Compound & Space group & Functional & Result \\
\hline
LaMg2Pd2 & Fmmm & r2SCAN+SOC & density of states within about 0.4 eV of the Fermi energy 0.496 states/eV per atom \\
CaZn4 & I4/mmm & PBEsol+D3 & density of states within about 0.2 eV of the Fermi energy 0.462 states/eV per atom \\